compound, system, method, remark, energy of mixing from CrI3 and CrBr3 as such sheets [meV/atom]
CrIBr2, two-dimensional crystal, SevenNet-l3i5 (machine-learned potential), doubtful: the cell and its end members may not have kept one structure, 3.030
ordered CrI2.5Br0.5, two-dimensional crystal, PBEsol, doubtful: the cell and its end members may not have kept one structure, 3.689